According to r2SCAN, jeppeite (potassium hexatitanate) (gap: HSE06, wavelength: 589, thickness: 500) has a calculated Kane energy at the minimum direct band gap of 0.05 eV.
At the r2SCAN level, scheelite-type strontium molybdate (No. 88) shows a calculated Kane energy at the minimum direct band gap of 0.00 eV.
According to r2SCAN, trigonal SrGeTeO6 (No. 149) has a calculated Kane energy at the minimum direct band gap of 0.07 eV.
According to r2SCAN+U, V2O3 (Ibca) has a calculated Kane energy at the minimum direct band gap of 0.00 eV, a calculated energy of the absorption threshold above the fundamental gap of 0.29 eV, a Δn(589 nm) of 0.133 and a n(589 nm) of 2.37.
At the r2SCAN+rVV10 level, monoclinic TbS2 (terbium disulfide) (No. 14) (gap: HSE06, wavelength: 633, thickness: 500) (remark: 4f levels left out) shows a calculated Kane energy at the minimum direct band gap of 0.00 eV.
According to r2SCAN, chalcopyrite copper aluminum disulfide (No. 122) (gap: HSE06, wavelength: 589, thickness: 500) has a calculated Kane energy at the minimum direct band gap of 0.00 eV.
At the r2SCAN+rVV10 level, orthorhombic Zn2BaAs2 shows a calculated Kane energy at the minimum direct band gap of 0.00 eV.
At the r2SCAN level, trigonal PbRbIO6 (No. 149) shows a calculated Kane energy at the minimum direct band gap of 0.02 eV.
At the r2SCAN+rVV10 level, tetragonal Be2CdHgS4 (No. 121) shows a calculated Kane energy at the minimum direct band gap of 5.20 eV.
According to r2SCAN, cubic spinel zinc indate (gap: HSE06, wavelength: 532, thickness: 500) has a calculated Kane energy at the minimum direct band gap of 0.00 eV.
At the r2SCAN level, rhombohedral YLa3O6 (No. 148) (gap: HSE06, wavelength: 589, thickness: 500) shows a calculated Kane energy at the minimum direct band gap of 0.04 eV.
According to r2SCAN+rVV10, monoclinic InTeS (No. 14) has a calculated Kane energy at the minimum direct band gap of 0.04 eV.
At the r2SCAN level, triclinic Sn3TiCa4Si4O20 (No. 2) (gap: HSE06, wavelength: 589, thickness: 500) shows a calculated Kane energy at the minimum direct band gap of 0.00 eV.
At the r2SCAN+U level, triclinic W2ZnCuO8 (No. 1) shows a calculated Kane energy at the minimum direct band gap of 0.01 eV, a calculated energy of the absorption threshold above the fundamental gap of 0.12 eV, a Δn(589 nm) of 0.489 and a n(589 nm) of 2.62.
At the r2SCAN+rVV10 level, trigonal Mg2BaSb2 (No. 164) shows a calculated Kane energy at the minimum direct band gap of 1.31 eV.
According to r2SCAN+rVV10, monoclinic CoSeCl (No. 12) (gap: G0W0, wavelength: 193, thickness: 500) has a calculated Kane energy at the minimum direct band gap of 0.00 eV.
According to r2SCAN+U, tetragonal CuKO (No. 139) (gap: G0W0, wavelength: 193, thickness: 500) has a calculated Kane energy at the minimum direct band gap of 0.00 eV.
At the r2SCAN level, tetragonal germanium dioxide (gap: HSE06, wavelength: 589, thickness: 500) shows a calculated Kane energy at the minimum direct band gap of 0.00 eV.
According to r2SCAN, RbLaW2O8 (C2/m) has a calculated Kane energy at the minimum direct band gap of 0.04 eV.
According to r2SCAN+rVV10, triclinic Ge4TeS3 (No. 2) (gap: HSE06, wavelength: 589, thickness: 500) has a calculated Kane energy at the minimum direct band gap of 0.05 eV.
At the r2SCAN level, monoclinic VZrO4 (No. 13) (gap: HSE06, wavelength: 193, thickness: 500) shows a calculated Kane energy at the minimum direct band gap of 0.02 eV.
At the r2SCAN level, chalcopyrite BeGeP2 shows a calculated Kane energy at the minimum direct band gap of 0.00 eV.
At the r2SCAN level, monoclinic Ti3Ca2O8 (No. 12) (gap: HSE06, wavelength: 589, thickness: 500) shows a calculated Kane energy at the minimum direct band gap of 0.18 eV.
According to r2SCAN+rVV10, chalcopyrite copper gallium sulfide (No. 122) has a calculated Kane energy at the minimum direct band gap of 1.62 eV.